DFT results

Crystal	Space group	Theory	Result
LaZnGeO	No. 129	anisotropic Eliashberg theory in PBEsol	T_c (aniso. Eliashberg) 1.9 K
NaCd4As3	No. 166	r2SCAN meta-GGA	density ρ 5.90 g/cm³; energy above the convex hull of competing phases -9 meV per atom; crystal binding energy relative to isolated atoms 2.06 eV per atom; total DOS at the Fermi energy 0.00 per eV per atom
Li2MnP2	P-3m1	r2SCAN meta-GGA	transport spin polarization 79 %; lowest plasma frequency ω_p along any direction 2.00 eV; intraband plasma frequency maximised over crystal directions 2.53 eV; ρλ figure of merit 45.5 10⁻¹⁶ Ω m²; resistivity × electron MFP, best axis 35.7 10⁻¹⁶ Ω m²; worst-axis ρλ product 52.8 10⁻¹⁶ Ω m²
MgPdAl	No. 62	DFT (PBE)	net spin moment 0.00 μ_B/atom